DFT results

| Crystal | Symmetry | Theory | Volume [A^3/atom] |
|---|---|---|---|
| orthorhombic MoW2Si6 | C222, no. 21 | DFT (PBE) | 13.6 |